LiBr [F-43m, No. 216] | HSE06 | computed E_gap 6.23 eV; vs measured: LiBr (NaCl structure, Fm-3m): band gap = 7.95 eV
Na2Mo3Se4 [P-1, No. 2] | r2SCANh | computed E_gap 1.81 eV